Computed values

hybrid DFT (HSE06) gives Mo on Si's site in 3C-SiC in F-43m (3C polytype, charge 0, spin 1, about Td symmetry, nucleus: Si with 4 C at 1.88 to 1.89 Å, 6.17 Å from the atom with the most spin, mean of 12 alike) (remark: the isotropic part lacks core polarization) a Fermi-contact hyperfine coupling a for silicon-29 of -0.92 MHz and an anisotropic ²⁹Si hyperfine constant b (A∥ = a + 2b) of -0.07 MHz.

hybrid DFT (HSE06) predicts that Au on Si's site next to Ge on Si's site in diamond cubic Si in Fd-3m (charge +1, spin 1, about Cs symmetry, nucleus: Si with 4 Si at 2.35 to 2.36 Å, 5.94 Å from the atom with the most spin, mean of 4 alike) (remark: the ground state is unsure; the isotropic part lacks core polarization) has a Fermi-contact hyperfine coupling a for silicon-29 of -8.44 MHz and an anisotropic ²⁹Si hyperfine constant b (A∥ = a + 2b) of -2.31 MHz.